Calculated properties

r²SCAN+U gives the (101) surface of FePO4 (space group I41/amd) a surface energy γ of 0.64 J/m².

DFT (r2SCAN) predicts that the (011) surface of hafnium tantalum mercury silicide Hf$_2$Ta$_2$HgSi (space group #22) has a surface energy γ of 2.05 J/m².